Simulation summary

We ran r²SCAN molecular dynamics on one impact of a neutral 25 eV O atom on clean m-HfO2(-111) (normal incidence, aimed 0.1 Å from the highest Hf atom, on a line passing 1.69 Å from O at the top and 0.10 Å from Hf 0.9 Å below the top, slab at 0 K) (remark: not checked against measurements; one trajectory, not a mean) and found that its number of the slab's bonds left broken is 0.00.
We ran r²SCAN molecular dynamics on one impact of a neutral 25 eV Ar atom on a-SiO2, 2.1 –OSiMe3 + 2.1 –OH per nm² (perpendicular incidence, target point 0.1 Å from the highest Si, line 1.55 Å from H lying 1.8 Å above the top and 1.67 Å from H lying 1.9 Å above the top, substrate at 0 K) (remark: not checked against measurements; a longer run might end differently; one trajectory, not a mean; a learned potential made the glass) and found that its number of the slab's bonds left broken (between the atoms that remain, after relaxing) is 0.00 and its number of new bonds in the slab (between the atoms that remain, after relaxing) is 0.00.
We ran r²SCAN molecular dynamics on one impact of a neutral 25 eV Ar atom on β-Si3N4 (0001) face with 6.0 NH2/nm² plus 6.0 NH/nm², after 6.0/nm² of the NH2 were swapped for F (incident at 0° to the surface normal, trajectory 0.14 Å from H (height 0.7 Å above the top) and 0.53 Å from N (depth 0.2 Å below the top), 0 K slab) (remark: not checked against measurements; a longer run might end differently; one trajectory, not a mean) and found that its number of the slab's bonds left broken is 0.00.
We ran r²SCAN molecular dynamics on one impact of a neutral 50 eV Ar atom on rearranged amorphous Al2O3 with F (0° incidence (along the normal), aimed 0.1 Å from the top Al atom, passing an F 1.3 Å above the top at 0.84 Å and an Al at the top at 0.10 Å, slab temperature 0 K) (remark: not checked against measurements; one trajectory, not a mean; a learned potential made the glass) and found that its number of the slab's bonds left broken (between the atoms that remain, after relaxing) is 6 and its number of new bonds in the slab (between the atoms that remain, after relaxing) is 8.